Calculated properties

When ZrSi₄C₅ in R3m is calculated with PET-OMat-S (machine-learned potential), the energy of formation is -0.11 eV/atom. When TiV₂C₂ in R-3m is calculated with PET-OMAD-S (machine-learned potential), the energy of formation is -0.70 eV/atom. When HfPt₂Al in Fm-3m is calculated with r2SCAN, the energy of formation is -1.07 eV/atom. We ran AM05 on SrAg₃Al₂ in P6/mmm and found that its energy of formation is -0.23 eV/atom. We ran PBEsol on Nb₃TiSi₂Sn₂ in P-3m1 (P-3m1 order with 20% unlike pairs) and found that its energy of formation is -0.31 eV/atom. When Ta3FeNi in Cmme is calculated with HSE06 (remark: doubtful: it includes the strain energy of another functional's geometry), the energy of formation is -0.04 eV/atom. When Au3Sn in Fm-3m is calculated with RPA@r2SCAN (remark: doubtful: it includes the strain energy of another functional's geometry), the energy of formation is 0.01 eV/atom. When SrAuSn₂ in Cmcm is calculated with AM05 (remark: doubtful: it includes the strain energy of another functional's geometry), the energy of formation is -0.56 eV/atom.